crystal; case; method; remark; electron affinity [eV]
ScSbSe₂Te; two-dimensional crystal; hybrid DFT (HSE06); doubtful; 4.61
BN; sheet; PBE0@PBE; -; 0.69
TiSSe; sheet, on the lattice of SnSSe; rSCAN; doubtful; 5.70
Sn₂PbBaF₈; two-dimensional crystal, -1.5% equibiaxial in-plane strain; hybrid DFT (HSE06); -; 1.38
Sn₂Hf₂TeS₃Se₄; two-dimensional crystal; rSCAN; doubtful; 5.92
GeSe (germanium selenide); two-dimensional crystal, cell parameters taken from GeS; HSE06@PBE; -; 3.46
PbMgO₂; two-dimensional crystal, -3% equibiaxial in-plane strain; PBE0@PBE; doubtful; 0.79
CdTeMoO₆; two-dimensional crystal; PBE0@PBE; -; 3.88
GaSe (gallium selenide); two-dimensional crystal, -0.8% equibiaxial in-plane strain; DFT-PBEsol; -; 3.63
GaTe (gallium telluride); two-dimensional crystal; DFT (r2SCAN); -; 3.71
CrAsS₄; two-dimensional crystal; DFT-PBE; not the ground state; 5.30
SnZrS₄; two-dimensional crystal, uniaxial strain of +1.6% in the sheet plane, transverse to the shortest primitive vector; HSE06@PBE; -; 6.04
SnO₂ (tin dioxide); two-dimensional crystal, +2% in-plane uniaxial strain perpendicular to the shortest lattice vector, other dimensions fixed; DFT-PBE; -; 5.83
HfSe₂ (hafnium diselenide); two-dimensional crystal; WC; -; 5.08
La2O2Sb2Se3S; sheet; hybrid DFT (HSE06); doubtful; 4.73
GeS₂ (germanium disulfide); two-dimensional crystal, +0.8% equibiaxial in-plane strain; DFT-PBEsol; -; 4.27
NbMo2ReS8; sheet, +1% biaxial strain in its plane; DFT-PBEsol; -; 4.57
HfPtSe2Te2; sheet; DFT (r2SCAN); doubtful; 4.57
Bi₂STe₂; two-dimensional crystal; PBE+D3(BJ); doubtful; 5.00
Sc₃BiSeTe₅; two-dimensional crystal; DFT (r2SCAN); doubtful; 4.08
ZnMgAsCl; two-dimensional crystal, -0.5% equibiaxial in-plane strain; PBEsol+D3(BJ); doubtful; 4.30
GeSb₂S₄; two-dimensional crystal, -1% equibiaxial in-plane strain; rev-vdW-DF2; doubtful; 5.91
Ti₄SSe₇; two-dimensional crystal, cell parameters taken from Sn₄SSe₇; DFT (r2SCAN); -; 5.42
Mo2SSe3; sheet, +4% uniaxial strain along a shortest lattice vector; hybrid DFT (HSE06); doubtful; 3.98